First-principles data

At the ωB97M-V//ωB97X-D3(BJ) level, the gas-phase dissociation ZrMe → Zr + CH3 (remark: not checked against measurements; a ground state's spin is unsure; an atom's spin-orbit lowering may be too small) shows a D_0 of 2.60 eV.
At the CCSD(T)//ωB97X-D3(BJ) level, the loss of one Ga atom from Ga(OAc) to give OAc in the gas phase (remark: not checked against measurements) shows a D_0 of 4.76 eV.
According to B2GP-PLYP-D3(BJ)//ωB97X-D3(BJ), the gas-phase bond fission of MoO2Br2 yielding MoO2Br + Br (remark: not checked against measurements) has a D_0 of 3.82 eV.
According to B2GP-PLYP-D3(BJ)//ωB97X-D3(BJ), the gas-phase dissociation Te(NH2)(NEtMe) → Te(NH2) + NEtMe (remark: not checked against measurements) has a D_0 of 1.85 eV.
According to PBE0-D3(BJ)//ωB97X-D3(BJ), the gas-phase bond fission of SnFCl2 yielding SnFCl + Cl (remark: not checked against measurements) has a D_0 of 1.80 eV.
According to r2SCAN-D4//ωB97X-D3(BJ), the removal of PH3 from gaseous Ni(CO)2(PH3) to leave Ni(CO)2 (remark: not checked against measurements) has a D_0 of 1.33 eV.
At the PBE0-D3(BJ)//ωB97X-D3(BJ) level, the gas-phase bond fission of CFClBrI yielding CFBrI + Cl (remark: not checked against measurements) shows a D_0 of 3.06 eV.
At the PBE0-D3(BJ)//ωB97X-D3(BJ) level, the gas-phase bond fission of MoF2Cl yielding MoF2 + Cl (remark: not checked against measurements) shows a D_0 of 4.15 eV.
At the CCSD(T)//ωB97X-D3(BJ) level, the gas-phase dissociation NHiPr → MeCH=NH + CH3 (parent molecule: isopropylaminyl radical) (remark: not checked against measurements) shows a D_0 of 0.66 eV.
According to PBE0-D3(BJ)//ωB97X-D3(BJ), the gas-phase dissociation Co(O)H2 → CoH2 + O (remark: not checked against measurements; the double hybrid and the other functionals disagree; a species has a lower, rearranged form; the neutral has a lower form) has a D_0 of 2.75 eV.
According to B2GP-PLYP-D3(BJ)//ωB97X-D3(BJ), the gas-phase dissociation As(OMe)3 → As(OMe)2 + OCH3 (remark: not checked against measurements) has a D_0 of 3.31 eV.
According to ωB97M-V//ωB97X-D3(BJ), the gas-phase dissociation Ir(EtCp)(C2H4) → Ir(EtCp) + C2H4 (remark: not checked against measurements) has a D_0 of 2.94 eV.